Computed values

We ran hybrid DFT (HSE06) on a neutral interstitial Li atom in ordered Si3.5Ge1.5C2 [P1] (28-atom supercell) and found that its electronic DOS in a window of about ±0.4 eV centered on the Fermi energy is 0.099 states/eV per atom.
When Ni replacing Mn in Mn2CoB2 [Cmmm] (with 12.5% nickel) is calculated with DFT (r2SCAN), the electronic DOS in a window of about ±0.4 eV centered on the Fermi energy is 0.470 states/eV per atom, the spin polarization around the Fermi energy is -9.52 %, the total spin moment ms of the cell is 22.55 μ_B and the largest local spin magnetic moment μ_spin is 2.636 μ_B.
We ran DFT (r2SCAN) on Au6Cu5 [Immm] and found that its electronic DOS in a window of about ±0.4 eV centered on the Fermi energy is 0.283 states/eV per atom.
We ran DFT (r2SCAN) on a neutral Ge-site vacancy (site 2 of 3) in Y2Cu3GaGe4 [P-4m2] (30-atom supercell) and found that its electronic DOS in a window of about ±0.4 eV centered on the Fermi energy is 0.238 states/eV per atom.
We ran DFT (r2SCAN) on Ni2GaGeO6 [R3] and found that its electronic DOS in a window of about ±0.4 eV centered on the Fermi energy is 0.215 states/eV per atom, its spin polarization around the Fermi energy is 99.75 % and its largest local spin magnetic moment μ_spin is 1.381 μ_B.
We ran hybrid DFT (HSE06) on Cu3Al2Te6 [R3] and found that its electronic DOS in a window of about ±0.4 eV centered on the Fermi energy is 0.399 states/eV per atom.
When Pt substituting for Ir (next to 12 Ir) in RuIr3 [P-6m2] (1 in 27) is calculated with WC, the electronic DOS in a window of about ±0.4 eV centered on the Fermi energy is 1.023 states/eV per atom.
We ran r2SCAN+rVV10 on Fe replacing Pt in Pt2CuAl2 [P4/mbm] (1 out of 12) and found that its electronic DOS in a window of about ±0.4 eV centered on the Fermi energy is 0.256 states/eV per atom.
We ran GAM on ε-Fe5Al8 and found that its electronic DOS in a window of about ±0.4 eV centered on the Fermi energy is 0.499 states/eV per atom, its spin polarization around the Fermi energy is -43.15 % and its largest local spin magnetic moment μ_spin is 2.205 μ_B.
When a neutral N-site vacancy (site 2 of 2) in ScHf5N6 [C2/m] (36-atom supercell) is calculated with hybrid DFT (HSE06), the electronic DOS in a window of about ±0.4 eV centered on the Fermi energy is 0.247 states/eV per atom.
When a neutral Ta-on-W antisite (site 1 of 4) in Ta2W4Mo [Cm] (28-atom supercell) is calculated with DFT (r2SCAN), the electronic DOS in a window of about ±0.4 eV centered on the Fermi energy is 0.453 states/eV per atom.
When Sn replacing Ti (site 2 of 2) in D024 TiPd3 (1 out of 12) is calculated with DFT (r2SCAN), the electronic DOS in a window of about ±0.4 eV centered on the Fermi energy is 0.386 states/eV per atom.